{"compound": "AgCoTi4", "space_group": "#123", "method": "LDA", "calculated energy band gap [eV]": 0.00}
{"compound": "Mn2PtPdNi2", "space_group": "P4/mmm", "system": "at 6 GPa", "method": "vdW-DF-cx", "calculated energy band gap [eV]": 0.00}
{"compound": "Co6CdCu2Si3", "space_group": "Cmmm", "method": "PBEsol+DMFT", "calculated energy band gap [eV]": 0.00}
{"compound": "In2CuAu3", "space_group": "#156", "system": "in the Au3AgIn2 lattice", "method": "optB88-vdW", "calculated energy band gap [eV]": 0.00}
{"compound": "CrTa3ZrN5", "space_group": "#160", "method": "PBEsol+DMFT", "calculated energy band gap [eV]": 0.00}
{"compound": "C10H8P3O6V", "space_group": "#5", "method": "RS-DDH", "calculated energy band gap [eV]": 1.43}
{"compound": "CoY3O", "space_group": "#127", "method": "HSE06", "calculated energy band gap [eV]": 0.00}
{"compound": "In7Te", "space_group": "#225", "system": "uniaxial strain ε = +0.8% along [111]", "method": "LDA", "calculated energy band gap [eV]": 0.00}